Calculated properties

Within rev-vdW-DF2, HCl on Al/Sc-terminated Al3Sc(111) (remark: some starts fell apart, so it may be short-lived) is found to have a shortest bond from adsorbate Cl to surface Sc of 2.83 Å and a Cl-H bond length within the adsorbate of 1.30 Å.
atomic Cl adsorbed on Sc/Si-terminated ScSi(010) (axes c < a < b) was studied in rev-vdW-DF2 (remark: the program warned about an electronic state), where its shortest bond from adsorbate Cl to surface Sc equals 2.62 Å.